Formula, Space group, Theory, Formation energy from the elements [eV/atom]
Sr2SnO4, P42/ncm, HSE, -2.44